Q: What does transition-state theory on r2SCAN+rVV10 (no better than guessing on published processes) give for the initial uptake of (2,4-dimethylpentadienyl)(ethylcyclopentadienyl)ruthenium with no inhibitor on bare W(110) as against amorphous SiO2 with 4.1 × 10¹⁴ OH/cm² (precursor pressure of 10 Pa) (remark: this method missed its lab check on sticking probabilities; first steps on ideal surfaces, not a film's selectivity; one patch of a glass that a learned potential made; the slab has a lower form; this approach missed its lab check on selectivity; uptake on SiO2 is rough; uptake on W(110) may be too high)?
A: The log10 of the uptake rate on W(110) over that on SiO2 (250 °C) is 7.1 and the log10 of the uptake rate on W(110) over that on SiO2 (350 °C) is 5.8.

Q: What does HSE06 on r2SCAN geometries give for a Ga atom (bonded to 5 O; 3.46 Å from the defect) at interstitial H (charge +1; as a hydroxyl; nearest metals Ga at 2.3 Å, Ga at 2.6 Å, Ga at 2.6 Å, Ga at 2.7 Å and Ga at 2.9 Å) in amorphous oxide of In and Ga in the atomic ratio 1:5 (remark: such values missed their lab check; a learned potential made the glass)?
A: The quadrupole coupling C_Q of ⁷¹Ga is 22.4 MHz.

Q: What does DD-RSH-CAM give for a tungsten substitutional on scandium in cubic scandium oxide (Ia-3) (8a site, CN = 6 (O), d_avg = 2.12 Å)?
A: The zero phonon line (electron capture at charge +3) is 3.97 eV, the relaxation energy (electron capture at charge +3) is 1.17 eV, the mean phonon energy (electron capture at charge +3) is 89 meV, the lower bound on the Huang Rhys factor (electron capture at charge +3) is 13.1, the classical barrier to nonradiative capture (electron capture at charge +3) is 1.69 eV and the emission peak if radiative (electron capture at charge +3) is 2.81 eV.

Q: What does HSE06 (partly with r2SCAN force constants) + T-matrix and Boltzmann transport give for P on Al's site in AlSb (F-43m) (neutral) (remark: the same calculation in r2SCAN missed its lab check; from a small supercell, whose images affect the defect strongly)?
A: The threshold defect concentration (lowering the lattice thermal conductivity at 300 K by 10%) is 1.5e+18 cm⁻³ and the threshold defect concentration (lowering the lattice thermal conductivity at 300 K by 50%) is 2.5e+19 cm⁻³.

Task: estimate the rev-vdW-DF2 result for the decomposition of surface-bound CH2CNCH to surface-bound CH2CNC and hydrogen adatom on Ir(111).
Answer: C-H distance in the transition state (breaking bond) 1.51 Å, magnitude of the transition state's imaginary frequency (rigid slab) 838 cm-1, net Bader charge on the adsorbate in the transition state -0.60 e and zero-point correction to the forward barrier -0.14 eV

Q: What does r²SCAN give for wurtzite GaN with Y on 41.7% of the cation sites (stress-free, one quasi-random Ga28Y20N48 cell) (remark: the same calculation in r2SCAN+rVV10 missed its lab check)?
A: The optical permittivity perpendicular to c is 6.09 and the optical permittivity along c is 6.10.

Q: What does rev-vdW-DF2 give for the sublimation reaction 1/4 Nb4F20(s) = NbF5(g) (molecular solid, space group: C2/m, formula units per primitive cell: 1) (remark: this method missed its lab check on differences between like compounds; this functional's sublimation energies depend on the pseudopotentials)?
A: The static sublimation energy (no vibrations) is 82.8 kJ/mol and the sublimation enthalpy at 298 K is 78.3 kJ/mol.

Task: estimate the a mean-field microkinetic model on rev-vdW-DF2 (worse than guessing on published processes) result for thermal ALD of Ru on Ru(10-15) from Ru(EtCp)2, then HCOOH (doses: 10 Pa for 2 s then 100 Pa for 10 s, with 5 s purges) (remark: this model missed its lab check; every site acts as a step edge in the model; the precursor already loosens a ligand as it lands; the model has no sink for the precursor's carbon, so any that stays limits growth; rests on which adsorbates are assumed to crowd each other; the precursor may go on decomposing, so the real window may end far lower; the film may be impure).
Answer: lowest temperature of the ALD window (scanned from 50 to 400 °C) 375 °C

Q: What does r²SCAN give for B-substituted 3C-SiC (F-43m, 0.926% of the C sublattice, dopant concentration 4.5×10²⁰ cm⁻³) (neutral dopants in a periodic supercell, undoped r2SCAN lattice parameters, without SOC) (remark: not checked against measurements; its carriers are neither clearly free nor bound)?
A: The magnetic moment per dopant is 0.71 μB, the magnetic moment on B is 0.09 μB and the magnetic moment on B's neighbors is 0.06 μB.

Task: estimate the rev-vdW-DF2//r2SCAN+rVV10 result for the reaction N-H* + Ru(chd)(CO)3 → N-Ru(CO)3(chd·H)* (Ru(chd)(CO)3 = tricarbonyl(1,3-cyclohexadiene)ruthenium) on a-Si3N4 with an areal density of 4.3 per nm² for NH2 and 4.3 per nm² for NH (1.16 nm² of surface per supercell) (remark: r2SCAN+rVV10 missed its lab check on barriers; a lower path may exist; its edge-sharing tetrahedra may be unusually reactive; one patch of a glass that a learned potential made; the slab has a lower form).
Answer: activation barrier (from the adsorbed state) 2.28 eV and transition-state energy (relative to the separated reactants) 1.59 eV

Q: What does r2SCAN+rVV10 give for the etch step (*O)3SnF + HF(g) → (*O)2SnF2···*OH (HF adding across the Sn-O back bond; Sn in place of the reacting Si atom) on (101) surface of α-cristobalite SiO2 with a single-silanol density of 4.9 nm⁻² (simulation box with 1.63 nm² in-plane area)?
A: The length of the new Sn-F bond in the product is 1.93 Å and the length of the new O-H bond in the product is 0.97 Å.

Task: estimate the ωB97X-D3(BJ) result for the insertion reaction AlCl3 + SiF2 → Al(SiClF2)Cl2 in the gas phase.
Answer: Al-Cl distance (broken bond, in the product) 3.66 Å, Al-Cl Mayer bond order (broken bond, in the product) 0.05, Al-Si distance (new bond in the product) 2.42 Å, Al-Si Mayer bond order (new bond in the product) 0.90, Si-Cl distance (new bond in the product) 2.04 Å and Si-Cl Mayer bond order (new bond in the product) 1.19